Q: What does rev-vdW-DF2 give for 3R-MoS2 (+1.5% uniaxial strain along [11-20])?
A: The lattice constant a is 3.174 Å, the lattice constant c is 18.38 Å, the density is 4.926 g/cm³, the mean distance to the nearest neighbour is 2.405 Å, the shortest distance from Mo to its first shell of neighbours is 2.405 Å and the longest distance from Mo to its first shell of neighbours is 2.419 Å.
Experimentally, unstrained MoS2 (3R, R3m) has a density of 5.0098 g/cm³ (single crystal). Experimentally, unstrained MoS2 (molybdenite-3R, R3m) has a = 3.16, c = 18.45 Å.

Q: What does DFT-r2SCAN give for PdNiGeSi (space group Pmc2_1, no. 26)?
A: The lattice constant a is 3.444 Å, the lattice constant b is 6.007 Å, the lattice constant c is 5.428 Å, the density is 7.860 g/cm³ and the mean distance to the nearest neighbour is 2.352 Å.

Task: estimate the DFT-PBEsol result for Zn2Sn2P3As (space group C2, no. 5).
Answer: lattice constant a 12.73 Å, lattice constant b 5.668 Å, lattice constant c 5.681 Å, density 4.854 g/cm³, mean distance to the nearest neighbour 2.410 Å and β of the conventional cell 116.5 °

Q: What does DFT-HSE06 give for AgAlSe2O8 (space group C2/m, no. 12)?
A: The lattice constant a is 8.235 Å, the lattice constant b is 5.300 Å, the lattice constant c is 7.606 Å, the density is 4.211 g/cm³, the mean distance to the nearest neighbour is 1.709 Å and the β of the conventional cell is 88.33 °.